| crystal | system | theory | remark | Arrhenius activation energy of the reaction from the adsorbed state at 250 °C [eV] | log10 of the forward prefactor in s⁻¹ at 250 °C, with the adsorbed state as the initial state | common logarithm of the forward reaction rate coefficient (per second, from the adsorbed state) at 250 °C | log10 of the back-reaction rate constant in s⁻¹ at 250 °C | lg of the reactive collision probability at the surface at 250 °C |
|---|---|---|---|---|---|---|---|---|
| amorphous SiO2 with 4.1 OH/nm² | reaction W(CO)6 → W(CO)5* + CO at a full inhibitor layer of (dimethylamino)trimethylsilane (bound by SiMe3(NMe2) + H* → SiC3H9* + C2H7N; 2.8 per nm²), surface cell area 1.45 nm², p = 10 Pa | transition-state theory on r2SCAN+rVV10 | not checked against measurements; an unconfirmed saddle; one patch of a glass that a learned potential made; the slab has a lower form; with estimated vibrations | 2.18 | 12.1 | -8.9 | 7.4 | -21.2 |